Computed values

| formula | case | theory | remark | result |
|---|---|---|---|---|
| Gd- and F-doped o-Hf0.5Zr0.5O2 (Pca2₁), Gd on 6.25% of cation sites and F on 3.12% of anion sites | zero stress, single Hf15Zr15Gd2O62F2 SQS, lowest-energy unconstrained switching path found, 32 f.u. reversed | r2SCAN+rVV10 | not checked against measurements | energy barrier for polarization reversal 46.2 meV per formula unit |
| polar orthorhombic (Pca21) HfO2 with La on 6.25% of the cation sites and Ta on 6.25% of the cation sites | stress-free, one quasi-random Hf28La2Ta2O64 cell, uniform polarization reversal with oxygen crossing the cation planes, through Pbcm | PBEsol | not checked against measurements | energy barrier for polarization reversal 151.1 meV per formula unit; ΔE between final and initial polarization states, E_final − E_initial, with dopants kept on their original sites 0.5 meV per formula unit; half the switched polarization along c 68.3 μC/cm² |
| polar orthorhombic Hf0.5Zr0.5O2 (space group 29) with cation-site Sc at 6.25% and compensating O vacancies on 1.56% of the O sublattice | biaxially strained (0%) (001) film, single Hf15Zr15Sc2O63 SQS, coherent polarization reversal, O-crossing path through Pbcm (cation planes traversed) | PBEsol | not checked against measurements | energy barrier for polarization reversal 152.5 meV per formula unit; ΔE between final and initial polarization states, E_final − E_initial, with dopants kept on their original sites 2.2 meV per formula unit; half the switched polarization along c 66.6 μC/cm² |
| polar orthorhombic Hf0.5Zr0.5O2 (space group 29) with cation-site Ga at 6.25% and compensating O vacancies on 1.56% of the O sublattice | uniform switching through the tetragonal structure, (001) film, ε_biax = -1%, one quasirandom Hf15Zr15Ga2O63 cell | r²SCAN | not checked against measurements | energy barrier for polarization reversal 51.5 meV per formula unit; ΔE between final and initial polarization states, E_final − E_initial, with dopants kept on their original sites 36.7 meV per formula unit; half the switched polarization along c 46.7 μC/cm² |
| vacancy-compensated Mg-doped wurtzite GaN (Mg on 12.5% of cation sites, vacancies on 4.17% of N sites) | zero stress, single Ga42Mg6N46 SQS, lowest-energy unconstrained switching path found, 48 f.u. reversed | PBEsol | not checked against measurements | energy barrier for polarization reversal 88.7 meV per formula unit |
| polar o-Hf0.5Zr0.5O2 with 6.25% of the cations replaced by Sn | no applied stress, Hf15Zr15Sn2O64 quasirandom supercell (one configuration), homogeneous reversal via polar-spacer layer interchange | r²SCAN | not checked against measurements; another path to the same state is lower | energy barrier for polarization reversal 47.5 meV per formula unit |
| wurtzite Ga0.75Sc0.25N with In on 4.17% of the cation sites | stress-free, one quasi-random Ga34Sc12In2N48 cell, uniform polarization reversal through the layered hexagonal structure | r²SCAN | not checked against measurements | energy barrier for polarization reversal 276.7 meV per formula unit; ΔE between final and initial polarization states, E_final − E_initial, with dopants kept on their original sites 3.7 meV per formula unit; half the switched polarization along c 120.2 μC/cm² |
| polar orthorhombic (Pca21) Hf0.5Zr0.5O2 with Nb on 6.25% of the cation sites and N on 3.12% of the anion sites | stress-free, one quasi-random Hf15Zr15Nb2O62N2 cell, uniform polarization reversal with the polar and spacer layers swapping roles | r2SCAN+rVV10 | not checked against measurements; another path to the same state is lower | energy barrier for polarization reversal 85.5 meV per formula unit |